Computed values

With PBEsol ΔSCF on r2SCAN+rVV10 geometries, we obtain for a C atom (in C9H17N2O3Zr; bonded to H, 2 C and Zr; C-C 1.42 to 1.49 Å, C-Zr 2.43 Å; one of 2 alike) of the adsorbed product of the step O-Zr(C5H5)(NMe2)2* + O3 → O-Zr(NMe2)2(C5H5O3)* (earlier: ZrCp(NMe2)3 binds at O-H and loses NMe2 as HNMe2) on SiO₂(101) (α-cristobalite, single SiOH: 4.9 nm⁻²) (coverage = 0.61/nm2) (remark: its lab check passed, but had no case like this; the product may have lower forms) a binding energy E_b of the carbon 1s level with respect to the vacuum level of the surface without adsorbates (calibrated to one measured line) of 289.94 eV.